Calculated properties

bare Ta(110) surface, surface Ta atom (bonded to H and 10 Ta; level with the adsorbate-free surface's top heavy atom; one of 2 alike) beside the adsorbed product of the step OMe* → H2C=O* + H* (earlier: OMe is adsorbed alone), 0.81 nm⁻² coverage | r2SCAN ΔSCF on r2SCAN+rVV10 geometries (remark: the product may have lower forms) | BE(Ta 4f7/2) relative to the Fermi edge with single-line experimental calibration 22.01 eV | Ta 4f7/2 chemical shift referenced to the substrate's own Ta 4f7/2 line 0.45 eV | initial-state component of the Ta 4f7/2 binding energy shift with respect to the substrate line 0.55 eV | Ta 4f7/2 final-state shift vs. the substrate line -0.10 eV
uncovered, distorted (100) face of TaN in its cubic phase, surface Ta atom (bonded to 5 N, and to Cl of the adsorbate; 0.7 Å below the adsorbate-free surface's top heavy atom; one of 2 alike) beside intact adsorbed TaCl5, 0.65 nm⁻² coverage | PBEsol ΔSCF on r2SCAN+rVV10 geometries (remark: its lab check passed, but had no case like this; the thin slab distorts; the surface is metastable, as it has a lower form; the slab is probably too thin, so it may be 0.4 eV off; its calibration, in a metal, may not carry over) | BE(Ta 4f7/2) relative to the Fermi edge with single-line experimental calibration 23.91 eV